First-principles data

Calculations on amorphous Y81Al19 oxide with r2SCAN+rVV10 (remark: a learned potential made the glass; this method failed its lab check; its conductivities tend to be low) yield a κAF at 100 K of 0.478 W/(m·K), a κAF at 150 K of 0.655 W/(m·K), a κAF at 200 K of 0.773 W/(m·K), a κAF at 250 K of 0.851 W/(m·K), a κAF at 400 K of 0.966 W/(m·K) and a κAF at 500 K of 1.00 W/(m·K).

With r2SCAN+rVV10, we obtain for amorphous C84H16 at 2.822 g/cm³ (remark: a learned potential made the glass; the glass is under strong stress; this method failed its lab check; its conductivities tend to be low) a κAF at 100 K of 0.436 W/(m·K), a κAF at 150 K of 0.845 W/(m·K), a κAF at 200 K of 1.26 W/(m·K), a κAF at 250 K of 1.65 W/(m·K), a κAF at 400 K of 2.50 W/(m·K) and a κAF at 500 K of 2.85 W/(m·K).

Calculations on melt-quenched amorphous Se₀.₆₂Ge₀.₃₁Sb₀.₀₇ with r2SCAN+rVV10 (remark: a learned potential made the glass; this method failed its lab check; its conductivities tend to be low) yield a κAF at 100 K of 0.133 W/(m·K), a κAF at 150 K of 0.142 W/(m·K), a κAF at 200 K of 0.146 W/(m·K), a κAF at 250 K of 0.149 W/(m·K), a κAF at 400 K of 0.151 W/(m·K) and a κAF at 500 K of 0.152 W/(m·K).

Calculations on melt-quenched amorphous Al₀.₅₃Si₀.₂₉B₀.₁₈O₁.₆₅ with r2SCAN+rVV10 (remark: a learned potential made the glass; this method failed its lab check; its conductivities tend to be low) yield a κAF at 100 K of 0.439 W/(m·K), a κAF at 150 K of 0.641 W/(m·K), a κAF at 200 K of 0.789 W/(m·K), a κAF at 250 K of 0.898 W/(m·K), a κAF at 400 K of 1.09 W/(m·K) and a κAF at 500 K of 1.15 W/(m·K).

With r2SCAN+rVV10, we obtain for melt-quenched amorphous Hf₀.₃₇La₀.₃₁Al₀.₂₅Si₀.₀₇O₁.₇₂ (remark: a learned potential made the glass; this method failed its lab check; its conductivities tend to be low) a κAF at 600 K of 0.864 W/(m·K).

With r2SCAN+rVV10, we obtain for melt-quenched amorphous Ti₀.₈₅Zr₀.₁₅Ox (remark: a learned potential made the glass; this method failed its lab check; its conductivities tend to be low) a κAF at 600 K of 1.42 W/(m·K).

With r2SCAN+rVV10, we obtain for melt-quenched amorphous Hf₀.₉₁Si₀.₀₉Ox (remark: a learned potential made the glass; this method failed its lab check; its conductivities tend to be low) a κAF at 100 K of 0.392 W/(m·K), a κAF at 150 K of 0.539 W/(m·K), a κAF at 200 K of 0.651 W/(m·K), a κAF at 250 K of 0.734 W/(m·K), a κAF at 400 K of 0.870 W/(m·K) and a κAF at 500 K of 0.913 W/(m·K).

Calculations on melt-quenched amorphous S₀.₇₆As₀.₂₄ with r2SCAN+rVV10 (remark: a learned potential made the glass; this method failed its lab check; its conductivities tend to be low) yield a κAF at 600 K of 0.171 W/(m·K).

Calculations on melt-quenched amorphous Te₀.₅₈Si₀.₃Ge₀.₁₂ with r2SCAN+rVV10 (remark: a learned potential made the glass; this method failed its lab check; its conductivities tend to be low) yield a κAF at 100 K of 0.116 W/(m·K), a κAF at 150 K of 0.122 W/(m·K), a κAF at 200 K of 0.125 W/(m·K), a κAF at 250 K of 0.126 W/(m·K), a κAF at 400 K of 0.128 W/(m·K) and a κAF at 500 K of 0.129 W/(m·K).

Calculations on melt-quenched amorphous Te₀.₃₈Se₀.₃₅Ge₀.₂₁Sn₀.₀₆ with r2SCAN+rVV10 (remark: a learned potential made the glass; this method failed its lab check; its conductivities tend to be low) yield a κAF at 100 K of 0.119 W/(m·K), a κAF at 150 K of 0.124 W/(m·K), a κAF at 200 K of 0.126 W/(m·K), a κAF at 250 K of 0.127 W/(m·K), a κAF at 400 K of 0.128 W/(m·K) and a κAF at 500 K of 0.128 W/(m·K).

With r2SCAN+rVV10, we obtain for melt-quenched amorphous Sb₀.₅₆Se₀.₄₄ (remark: a learned potential made the glass; this method failed its lab check; its conductivities tend to be low) a κAF at 600 K of 0.171 W/(m·K).

With r2SCAN+rVV10, we obtain for melt-quenched amorphous Al₀.₅₈Si₀.₃₅Ba₀.₀₇O₁.₆₄ (remark: a learned potential made the glass; this method failed its lab check; its conductivities tend to be low) a κAF at 600 K of 1.17 W/(m·K).

With r2SCAN+rVV10, we obtain for amorphous Si33Se67 (remark: a learned potential made the glass; this method failed its lab check; its conductivities tend to be low) a κAF at 600 K of 0.180 W/(m·K).

Calculations on amorphous Nb45Ta33Hf22 oxide with r2SCAN+rVV10 (remark: a learned potential made the glass; this method failed its lab check; its conductivities tend to be low) yield a κAF at 600 K of 0.779 W/(m·K).

Calculations on amorphous Ge11Se81Te8 with r2SCAN+rVV10 (remark: a learned potential made the glass; this method failed its lab check; its conductivities tend to be low) yield a κAF at 600 K of 0.133 W/(m·K).

With r2SCAN+rVV10, we obtain for melt-quenched amorphous Te₀.₇₁As₀.₂₉ (remark: a learned potential made the glass; this method failed its lab check; its conductivities tend to be low) a κAF at 600 K of 0.133 W/(m·K).

Calculations on melt-quenched amorphous Si-C (28 at.% C, balance Si, density 2.301 g/cm³) with r2SCAN+rVV10 (remark: a learned potential made the glass; this method failed its lab check; its conductivities tend to be low) yield a κAF at 600 K of 0.815 W/(m·K).

Calculations on melt-quenched amorphous silicon aluminum yttrium oxynitride (Al/(Si+Al+Y) = 0.3, Y/(Si+Al+Y) = 0.05, N/(N+O) = 0.55) with r2SCAN+rVV10 (remark: a learned potential made the glass; this method failed its lab check; its conductivities tend to be low) yield a κAF at 100 K of 0.459 W/(m·K), a κAF at 150 K of 0.717 W/(m·K), a κAF at 200 K of 0.913 W/(m·K), a κAF at 250 K of 1.06 W/(m·K), a κAF at 400 K of 1.32 W/(m·K) and a κAF at 500 K of 1.41 W/(m·K).

Calculations on melt-quenched amorphous CH (density 2.273 g/cm³) with r2SCAN+rVV10 (remark: a learned potential made the glass; the glass is under strong stress; this method failed its lab check; its conductivities tend to be low) yield a κAF at 100 K of 0.406 W/(m·K), a κAF at 150 K of 0.701 W/(m·K), a κAF at 200 K of 0.963 W/(m·K), a κAF at 250 K of 1.19 W/(m·K), a κAF at 400 K of 1.69 W/(m·K) and a κAF at 500 K of 1.91 W/(m·K).

With r2SCAN+rVV10, we obtain for amorphous Ta57La43 oxide (remark: a learned potential made the glass; this method failed its lab check; its conductivities tend to be low) a κAF at 100 K of 0.368 W/(m·K), a κAF at 150 K of 0.481 W/(m·K), a κAF at 200 K of 0.563 W/(m·K), a κAF at 250 K of 0.622 W/(m·K), a κAF at 400 K of 0.719 W/(m·K) and a κAF at 500 K of 0.750 W/(m·K).

Calculations on melt-quenched amorphous S₀.₆₅Ge₀.₂₁Te₀.₁₄ with r2SCAN+rVV10 (remark: a learned potential made the glass; this method failed its lab check; its conductivities tend to be low) yield a κAF at 100 K of 0.132 W/(m·K), a κAF at 150 K of 0.146 W/(m·K), a κAF at 200 K of 0.153 W/(m·K), a κAF at 250 K of 0.157 W/(m·K), a κAF at 400 K of 0.162 W/(m·K) and a κAF at 500 K of 0.163 W/(m·K).

Calculations on melt-quenched amorphous silicon barium oxynitride (Ba/(Si+Ba) = 0.05, N/(N+O) = 0.19) with r2SCAN+rVV10 (remark: a learned potential made the glass; this method failed its lab check; its conductivities tend to be low) yield a κAF at 600 K of 1.05 W/(m·K).

Calculations on melt-quenched amorphous Te₀.₇₇Si₀.₂₃ with r2SCAN+rVV10 (remark: a learned potential made the glass; this method failed its lab check; its conductivities tend to be low) yield a κAF at 100 K of 0.105 W/(m·K), a κAF at 150 K of 0.109 W/(m·K), a κAF at 200 K of 0.111 W/(m·K), a κAF at 250 K of 0.112 W/(m·K), a κAF at 400 K of 0.113 W/(m·K) and a κAF at 500 K of 0.114 W/(m·K).

Calculations on melt-quenched amorphous Ta₀.₆₁Al₀.₁₉Nb₀.₁₂Si₀.₀₈O₂.₂₇ with r2SCAN+rVV10 (remark: a learned potential made the glass; this method failed its lab check; its conductivities tend to be low) yield a κAF at 600 K of 0.796 W/(m·K).

Calculations on melt-quenched amorphous BaO-Bi₂O₃-SiO₂ (molar ratio 32.9:13.3:53.8) with r2SCAN+rVV10 (remark: a learned potential made the glass; this method failed its lab check; its conductivities tend to be low) yield a κAF at 600 K of 0.510 W/(m·K).

With r2SCAN+rVV10, we obtain for amorphous C48H27Si25 at 2.115 g/cm³ (remark: a learned potential made the glass; this method failed its lab check; its conductivities tend to be low) a κAF at 100 K of 0.334 W/(m·K), a κAF at 150 K of 0.510 W/(m·K), a κAF at 200 K of 0.638 W/(m·K), a κAF at 250 K of 0.728 W/(m·K), a κAF at 400 K of 0.873 W/(m·K) and a κAF at 500 K of 0.919 W/(m·K).

With r2SCAN+rVV10, we obtain for amorphous Hf51Ti49 oxide (remark: a learned potential made the glass; this method failed its lab check; its conductivities tend to be low) a κAF at 100 K of 0.405 W/(m·K), a κAF at 150 K of 0.586 W/(m·K), a κAF at 200 K of 0.728 W/(m·K), a κAF at 250 K of 0.833 W/(m·K), a κAF at 400 K of 1.01 W/(m·K) and a κAF at 500 K of 1.06 W/(m·K).

With r2SCAN+rVV10, we obtain for melt-quenched amorphous Se₀.₆₄Sb₀.₂₂Ge₀.₁₄ (remark: a learned potential made the glass; this method failed its lab check; its conductivities tend to be low) a κAF at 100 K of 0.131 W/(m·K), a κAF at 150 K of 0.139 W/(m·K), a κAF at 200 K of 0.142 W/(m·K), a κAF at 250 K of 0.144 W/(m·K), a κAF at 400 K of 0.146 W/(m·K) and a κAF at 500 K of 0.146 W/(m·K).

With r2SCAN+rVV10, we obtain for melt-quenched amorphous Hf₀.₆₈Zr₀.₁₇Al₀.₁Si₀.₀₅O₁.₉₅ (remark: a learned potential made the glass; this method failed its lab check; its conductivities tend to be low) a κAF at 100 K of 0.407 W/(m·K), a κAF at 150 K of 0.577 W/(m·K), a κAF at 200 K of 0.708 W/(m·K), a κAF at 250 K of 0.804 W/(m·K), a κAF at 400 K of 0.961 W/(m·K) and a κAF at 500 K of 1.01 W/(m·K).

With r2SCAN+rVV10, we obtain for melt-quenched amorphous Hf₀.₅₈Al₀.₂₅Ta₀.₁₇O₁.₉₆ (remark: a learned potential made the glass; this method failed its lab check; its conductivities tend to be low) a κAF at 100 K of 0.372 W/(m·K), a κAF at 150 K of 0.528 W/(m·K), a κAF at 200 K of 0.652 W/(m·K), a κAF at 250 K of 0.746 W/(m·K), a κAF at 400 K of 0.906 W/(m·K) and a κAF at 500 K of 0.957 W/(m·K).

With r2SCAN+rVV10, we obtain for amorphous Ta71Y29 oxide (remark: a learned potential made the glass; this method failed its lab check; its conductivities tend to be low) a κAF at 600 K of 0.828 W/(m·K).

With r2SCAN+rVV10, we obtain for melt-quenched amorphous Ta₀.₆₃La₀.₃₇O₂.₁₃ (remark: a learned potential made the glass; this method failed its lab check; its conductivities tend to be low) a κAF at 600 K of 0.776 W/(m·K).